Simulation summary

## Nb3Au2 [I4/mmm]
PBEsol results
elastic constant C33: 301.7 GPa
elastic constant C44: 64.43 GPa
Poisson's ratio (Voigt–Reuss–Hill average): 0.348
longitudinal wave speed c_L in a polycrystal: 4.681 km s⁻¹
polycrystalline transverse sound velocity: 2.259 km s⁻¹
Debye temperature (elastic): 292.5 K

## MgZnGe [#194]
r2SCAN results
theoretical density: 4.824 g/cc
mean distance to the closest neighbouring atom: 2.610 angstrom
cell parameter a: 4.147 angstrom
unit cell dimension c: 7.504 angstrom
average Mg-site bond length (12 nearest neighbors): 3.042 angstrom

## Pt3S2Se2Te2 [#156]
r2SCAN+D3(BJ) results
computed band gap E_g: 0.00 eV

## RbFeF6 [#166]
r2SCAN results
net magnetic moment μ: 0.38 μB per atom

## Rb2CaSe2O8 [R-3m], -2.25% biaxial strain in the (0001) plane, other dimensions held
r2SCAN results
electron effective mass m*: 0.52 m_e

## BaCaSn2O6 [Amm2]
r2SCAN results
computed band gap E_g: 1.94 eV

## Ca4H6BrCl [#12], -3% uniaxial strain parallel to [010]
AM05 results
directional harmonic mean hole mass ⟨1/m_h*⟩⁻¹: 0.214 m_e

## SrCu2O2 [#141]
MACE-MPA-0 (machine-learned potential) results
mean atomic volume: 15.1 Å³ per atom

## chalcopyrite-type CuPN2, (001) biaxial strain, ε = -2.4%
r2SCAN results
50th-percentile optical transition energy: 8.453 eV
ΔE vs. the undeformed cell: 11.06 meV per atom
half-trace of the in-plane stress tensor (compression negative): -7.664 GPa

## AgZnGaSe3 [#8], +1% uniaxial strain parallel to [010]
PBEsol results
mean atomic volume: 23.8 Å³ per atom

## Fe3CoPt2 [C2/m]
r2SCAN results
lowest ω_opt(Γ) (< 0 if imaginary): 55.83 cm⁻¹

## ZrTa3 [#225]
AM05 results
compression modulus: 175 GPa